First-principles data

[rev-vdW-DF2] bare TiN(100), ordered monolayer of the phosphonic acid C10H6F17O3P (R-PO(OH)2 → RPO3* + H2, R = 1H,1H,2H,2H-perfluorodecyl), 3.74 molecules per nm², 2 per cell (remark: not checked against measurements): reaction energy per molecule relative to the uncoated surface and gas-phase molecules (negative = favorable) = -3.58 eV, area-normalised energy of reaction between the uncoated substrate and the vapour (negative when exothermic) = -13.4 eV/nm², φ (uncoated substrate) = 3.18 eV
[a mean-field microkinetic model on rev-vdW-DF2 (worse than guessing on published processes)] thermal ALD of RhSi on Si-terminated MnP-type RhSi(011) (axes b < a < c) from [RhCl(PF3)2]2, then SiH2Cl2, doses: 10 Pa for 2 s then 100 Pa for 10 s, with 5 s purges (remark: this model missed its lab check; growth from the precursor alone may be false; some by-products' volatility is assumed; saturation is unsure, as dense layers rebuild the surface; no growth of RhSi; that may be false, as this functional puts deposition too far uphill): net Rh GPC at 100 °C = 0.00 atoms/nm², net Si GPC at 100 °C = 0.00 atoms/nm², net Rh GPC at 200 °C = 0.024 atoms/nm², net Si GPC at 200 °C = 0.024 atoms/nm²
[LAK on r2SCAN geometries] a-InGaZnO (In:Ga:Zn = 2:2:1), O atom (bonded to 2 Ga and 1 Zn; 2.91 Å from the defect) at interstitial H (charge +1; as a hydroxyl; nearest metals Ga at 2.3 Å, Ga at 2.5 Å, Zn at 2.6 Å, In at 2.7 Å and Zn at 3.2 Å) (remark: such values missed their lab check; a learned potential made the glass): C_Q (e²qQ/h) of ¹⁷O = 5.43 MHz
[ωB97M-V//ωB97X-D3(BJ)] unimolecular decomposition CF2BrI⁻ → Br + CF2I⁻ in vacuum (remark: not checked against measurements): E_diss at 0 K = 1.61 eV
[ωB97M-V//ωB97X-D3(BJ)] dissociative electron attachment to gas-phase RuBr2(CO)3 yielding Br⁻ and RuBr(CO)3 (remark: not checked against measurements): thermochemical threshold Eth(0 K) = -0.92 eV
[PBE0-D3(BJ)//ωB97X-D3(BJ)] electron-impact ion-pair formation from gas-phase HfH2F giving HfHF⁺ and H⁻ (remark: not checked against measurements; a structure keeps a stray imaginary mode): thermochemical threshold Eth(0 K) = 9.70 eV
[RPBE on rescaled r2SCAN geometries] CuAl2 in I4/mcm, free-standing 1.35 nm diameter [001] nanowire, 48 atoms per repeat, as Al32Cu16 (remark: not checked against measurements; partly reconstructed from the ideal cut): per-atom excess energy E_exc vs. bulk (0 K) = 0.299 eV/atom, excess energy normalized by the nominal surface area at 0 K = 1.09 J/m2
[r2SCAN] amorphous InGaZnO4 (cooled at 270 K/ps), Ga atom (neighbours O at 1.80, 1.82 and 1.83 Å; nearest metal Zn at 3.11 Å; 1.75 Å from the defect) with the most spin in its sphere at an O vacancy (charge +1; the missing O was bonded to 1 In, 1 Ga and 2 Zn; nearest metals Ga at 1.8 Å, Zn at 2.1 Å, In at 2.3 Å, Zn at 2.7 Å and Ga at 3.5 Å) (remark: a learned potential made the glass; it may ionize in a larger cell; this form is never the stable one in HSE06): s-orbital spin population in the atom's PAW sphere = 0.053 electrons, spin-up minus spin-down p occupancy of the atom's PAW sphere = 0.065 electrons, d-orbital spin population in the atom's PAW sphere = 0.011 electrons
[RPBE//rev-vdW-DF2] the reaction SiIN(C(CH3)(NCH3))(CH3)* → SiN(C(CH3)(NCH3))(CH3)* + I* on Ni/Si-terminated NiSi(111) (remark: not checked against measurements): energy of reaction with all species adsorbed separately = -1.01 eV
[r2SCAN with semicore states] a-InGaZnO (In:Ga:Zn = 4:2:3), In atom (bonded to 6 O at 2.08 to 2.40 Å) (the higher in coupling of 2 such), sample 2, generated by quenching, no defect introduced (remark: such values missed their lab check, which had only other elements; a learned potential made the glass): ¹¹⁵In NMR quadrupolar coupling parameter C_Q = 291 MHz
[ωB97M-V//ωB97X-D3(BJ)] gas-phase dissociation SbMe3 → SbMe2 + CH3 (remark: not checked against measurements): BDE(0 K) = 2.51 eV
[r2SCAN+rVV10] a single Mo adatom on Mo(110) under 3% of biaxial tension (remark: this method missed its lab check on metal adatoms): ΔE_ads from the free atom (negative = exothermic) = -4.939 eV
[RPBE//rev-vdW-DF2] reaction CH3NC(CH3)NCH2* + O* → CH3NC(CH3)NCH* + OH* on the Ni(111) surface (remark: not checked against measurements): energy of reaction with all species adsorbed separately = 0.22 eV
[transition-state theory with Eckart tunneling on ωB97M-V//ωB97X-D3(BJ)] protolytic elimination of C2H6 from Al(C2H5)3 + N2H4 to form Al(NH2NH)(C2H5)2 in the gas phase (remark: this method missed its lab check on rates): log10(k∞/k_coll) at 100 °C = -7.2, log10(k∞/k_coll) at 200 °C = -6.9, log10(k∞/k_coll) at 300 °C = -6.6, log10(k∞/k_coll) at 400 °C = -6.4
[r2SCAN+rVV10] initially bare RuAl(110), after adsorbing 23.9 H per nm², reaction H(g) → H(surface), 1.00 nm² cell (remark: this method missed its lab check; r2SCAN+rVV10's magnetism here may be an artefact): integral reaction energy at this coverage, averaged from zero coverage = -2.86 eV
[rev-vdW-DF2//r2SCAN+rVV10] (2×2)-O/Ru(0001) with 1/4 ML of O at hcp sites, reaction RuO4 → RuO3* + O*, A = 1.01 nm² per cell (remark: not checked against measurements): reaction energy before product desorption, relative to the separated reactants = -2.96 eV
[PBEsol ΔSCF on r2SCAN+rVV10 geometries] (101) surface of α-cristobalite SiO2 with a single-silanol density of 4.9 nm⁻², C atom (in a molecule with no bond to the surface; bonded to 2 H and 2 C; one of 2 alike) of intact adsorbed BuSH, adsorption density 0.61 nm⁻² (remark: its lab check passed, but had no case like this): C 1s core-level binding energy (CLBE, from the surface's pre-adsorption vacuum level, aligned to one measured peak) = 290.25 eV
[r2SCAN] V_O–2H complex near the interface of a-Al2O3 on a-In3GaZn2O8, 5.2 Å into the a-Al2O3 from interface 1 (remark: one site in one model; shallow levels aren't counted; the passivant doesn't stay bonded at the defect): thermodynamically stable charge state with EF at the valence band maximum of amorphous In3GaZn2O8 = 4 e, equilibrium charge state at EF = EC in a-In3GaZn2O8 = 2 e
[transition-state theory on rev-vdW-DF2//r2SCAN+rVV10] amorphous Si3N4 with surface densities of 4.3 NH2 and 4.3 NH per nm², reaction N-H* + HfCp(NMe2)3 → N-Hf(C5H5)(NMe2)2* + HNMe2 (HfCp(NMe2)3 = (cyclopentadienyl)tris(dimethylamido)hafnium) at a full inhibitor layer of 2,2,6,6-tetramethyl-3,5-heptanedione (enol) (bound by Hthd + NH2* → C11H19O2* + NH3; 1.7 per nm²), 10 Pa gas pressure, 1.16 nm² cell (remark: not checked against measurements; from a constrained structure, not a true saddle; its edge-sharing tetrahedra may be unusually reactive; one patch of a glass that a learned potential made; the slab has a lower form; with estimated vibrations): kB T² d ln k/dT for the reaction from the adsorbed state at 250 °C = 7.44 eV, log10 of the forward rate constant from the adsorbed state (s⁻¹) at 250 °C = -60.7, log10 of the reactive sticking probability at 250 °C = -74.4
[transition-state theory with Eckart tunneling on CCSD(T)//ωB97X-D3(BJ)] protolytic elimination of HCl from TiCl4 + H2O2 to form Ti(OOH)Cl3 in the gas phase (remark: the same calculation in ωB97M-V missed its lab check on rates; its basis overbinds saddles with such heavy atoms, so the barrier is probably too low): log10 k_HPL at 100 °C (k in cm³/molecule/s) = -18.3, log10 k_HPL at 200 °C (k in cm³/molecule/s) = -17.4, log10 k_HPL at 300 °C (k in cm³/molecule/s) = -16.8, log10 k_HPL at 400 °C (k in cm³/molecule/s) = -16.3
[r2SCAN+rVV10] a 4-atom Ru cluster on monolayer MoSe2, lowest flat-lying form (remark: the flat form isn't level): shortest Ru-Ru bond length in the cluster = 2.27 Å, shortest distance to a surface Se atom = 2.26 Å, net Bader charge of the cluster = 0.50 e, cluster-projected net spin moment, Hirshfeld scheme = 3.7 μB, cluster–support adhesion energy, E_adh (gas-phase cluster fixed in the adsorbed geometry as reference, positive for binding) = 4.25 eV
[rev-vdW-DF2] the reaction Al(CH3)2Cl2* → Al(CH3)2Cl* + Cl* on Al-terminated Al3Ta(110) (remark: this method puts whole depositions too far uphill): energy of reaction with all species adsorbed separately = -0.22 eV
[r2SCAN+rVV10] Si0.5Ge0.5(100)-(2×1), with one H on each dimer atom, after replacing 4.9 H per nm² by F, removal of one surface atom as SiF4(g), 1.23 nm² cell (remark: not checked against measurements; a rebuilt layer, which a real surface needn't reach; an upper bound; one random arrangement of the alloy): E_removal (easiest site found, any ligands from the surface) = 2.15 eV
[ωB97M(2)//PBE0-D3(BJ)] gas-phase reaction TiCl4(CO) → TiCl4 + CO (remark: not checked against measurements): bond dissociation enthalpy, ΔH_298 = -1.5 kJ mol⁻¹